First-principles data

three-pulse thermal ALD process for Mo3Si with MoO2Cl2 first, SiCl4 second and H2 third on Si-terminated Mo3Si(110), doses: 10 Pa for 2 s then 100 Pa for 10 s then 100 Pa for 10 s, with 5 s purges by a mean-field microkinetic model on r2SCAN+rVV10//rev-vdW-DF2 (worse than guessing on published processes) (remark: this model missed its lab check; saturation is unsure, as dense layers rebuild the surface; self-limited growth, off the film's composition, with solid SiO2 favoured; not yet steady) → net GPC (Mo, 300 °C) 0.25 atoms/nm², net GPC (Si, 300 °C) 0.024 atoms/nm²